Simulation summary

At the PBE0-1/3 level, the neutral S vacancy (site 1 of 3) in tetragonal Mg2Zn3S5 (space group I-4m2) (50-atom cell) shows a computed largest gap near EF of 4.188 eV and a computed highest occupied to lowest unoccupied eigenvalue gap of 4.188 eV.
According to HSE, tetragonal Ag2ZnSiTe4 (space group I-4) has a computed largest gap near EF of 1.591 eV and a computed highest occupied to lowest unoccupied eigenvalue gap of 1.591 eV.
According to r²SCAN+D3(BJ), monoclinic BaTiF5 (space group C2/c) has a computed largest gap near EF of 4.983 eV and a computed highest occupied to lowest unoccupied eigenvalue gap of 0.903 eV.
According to DSH, neutral Ar in an interstitial position in orthorhombic Li3ClI2 (space group Imm2) (30-atom cell) has a computed largest gap near EF of 6.749 eV and a computed highest occupied to lowest unoccupied eigenvalue gap of 6.749 eV.
At the r²SCAN+rVV10 level, a freestanding sheet of In3SeF7 shows a computed largest gap near EF of 3.563 eV and a computed highest occupied to lowest unoccupied eigenvalue gap of 3.563 eV.
At the HSE level, rhombohedral Pb4S3Se (space group R-3m) shows a computed largest gap near EF of 0.827 eV and a computed highest occupied to lowest unoccupied eigenvalue gap of 0.827 eV.
At the LDA level, the neutral La vacancy (site 1 of 2) in tetragonal La2Cd2PSbO2 (space group P4mm) (32-atom cell) shows a computed largest gap near EF of 1.018 eV and a computed highest occupied to lowest unoccupied eigenvalue gap of 0.000 eV.
According to HSE, a neutral Se antisite on the Pb site in monoclinic HPbSeBr (space group C2/m) (24-atom cell) has a computed largest gap near EF of 2.308 eV and a computed highest occupied to lowest unoccupied eigenvalue gap of 2.308 eV.